Computed values

With PBE+D3, we obtain for In1 Sn3 (space group Fm3̄m) (remark: doubtful: the cell and its end members may not have kept one structure) an energy of mixing from In and Sn in the Im-3m structure of -7.379 meV/atom.